Calculated properties

Crystal; Space group; Case; Functional; Remark; net magnetic moment μ [μB/atom]
CoNiAl₂; P4/mmm, tetragonal; -; revTPSS; -; 0.20
perovskite KVF₃; Pm3̄m, cubic; -; RPBE; not the ground state; 0.60
CoAl; P4/mmm; on the lattice of TaAl; DFT-PBE; -; 0.61
A15 Cr₃Ge; -; on the lattice of Cr3Si; DFT (LDA); -; 0.00
Ag₃Rh; P6̄m2, hexagonal; -; DFT-PBE; doubtful; 0.10
HfNi₂; Fd3̄m, cubic; on the lattice of HfW2; DFT-PBEsol; -; 0.00
Ti₃CN; R3m, rhombohedral; -; DFT-PBE; -; 0.08
Ti₃BPb; Pm3̄m, cubic; on the lattice of Sc3BPb; DFT (LDA); -; 0.00
Ir₂GeSi; Fm3̄m, cubic; -; DFT (LDA); doubtful; 0.00
Hf₃VN₄; Pm3̄m, cubic; -; LDA (VWN); not the ground state; 0.17
VCd₃; I4/mmm, tetragonal; -; PW91; -; 0.87
Co3NiAl4; Im-3m; -; DFT-PBEsol; -; 0.09
PtRhCu2; I-4m2; on the lattice of PtAgCu2; DFT-PBEsol; -; 0.19
RuAgCu₂; I4̄m2, tetragonal; -; AM05; -; 0.09
NiAg2Al; F-43m; on the lattice of NiCu2Al; DFT-PBEsol; -; 0.00
V2CN; P3m1; on the lattice of Nb2CN; DFT-PBEsol; doubtful; 0.38